Crystal & Symmetry & Functional & Calculated smallest direct gap [eV] \\
\hline
CdHfN2 & P3m1 & r2SCAN & 1.448 \\